Calculated properties

According to PBEsol, orthorhombic CdBe$_{2}$S$_{2}$Se (C222, No. 21) has a formation energy of -0.62 eV atom⁻¹. At the PBEsol+DMFT level, hexagonal ZrTiGe (P$\bar{6}$2m, No. 189) shows a largest long-lived d-shell local moment in the paramagnetic state of 0.147 μ_B, a maximum equal-time d-shell moment of 1.636 μ_B and an effective mass enhancement of 1.118. At the PET-OMat-S (machine-learned potential) level, Cu2SiSe3 (Imm2) shows a K$_{0}$ of 64 GPa. According to HSE06, Mg2Pb3S5 (R-3m) (+1% uniaxial strain along [1-100]) has a calculated energy gap of 0.77 eV. According to PBEsol, orthorhombic Y$_{2}$RuSi (Amm2, No. 38) has a K$_{0}$ of 91 GPa. According to HSE06, orthorhombic Mg$_{3}$ZnSe$_{4}$ (Amm2, No. 38) has a calculated energy gap of 3.05 eV. According to r2SCAN+D3(BJ), CuCd2As2O8 (P-1) has a net spin moment of 0.08 μB per atom. According to GFN1-xTB (tight binding), WC-type ZrS (P$\bar{6}$m2, No. 187) (+2% isotropic strain within the (10$\bar{1}$0) plane) (remark: without LO-TO splitting) has a highest-frequency Γ mode without LO–TO splitting of 194 1/cm. At the r2SCAN0 level, monoclinic MgCu$_{2}$GeTe$_{3}$Se (Cm, No. 8) (keeping the MgCu$_{2}$SiTe$_{3}$Se lattice) shows a calculated lowest direct band-gap energy E$_{dir}$ of 2.015 eV. At the PBEsol level, monoclinic Cd$_{2}$SnSe$_{3}$S (Cm, No. 8) shows a calculated energy gap of 1.01 eV. According to r2SCAN+D3(BJ), MgAu2F8 (C2/m) (-4.5% biaxial strain in the (001) plane, other dimensions held) has an E$_{strained}$ − E$_{unstrained}$ of 31.25 meV/atom and a mean biaxial stress (tension positive) of -9.430 GPa. At the HSE06 level, MoPt2 (Immm) shows a mean density of states in a window of roughly ±0.2 eV centred on E$_{F}$ of 0.485 states/eV per atom and a Fermi velocity averaged over the Fermi surface of 6.500 10⁵ m/s. According to OFR2, cubic Ag$_{3}$AuIn$_{8}$ (Pm$\bar{3}$m, No. 221) has a mean density of states in a window of roughly ±0.4 eV centred on E$_{F}$ of 0.365 states/eV per atom. At the PET-MAD-S 1.6 (machine-learned potential) level, tetragonal RbIF (I4/mmm, No. 139) shows a lowest optical phonon frequency at Γ (imaginary shown as negative) of 39.31 1/cm. According to r2SCAN, rhombohedral Mg$_{3}$CdGe$_{8}$ (R$\bar{3}$m, No. 166) has a mean atomic volume of 21.3 Å³ per atom. At the r2SCAN level, Nb2Ti2CN3 (P2/m) (on the lattice of Nb2Mo2CN3) shows a λ of 0.803 and a mean free path of electrons at room temperature of 2.506 nm.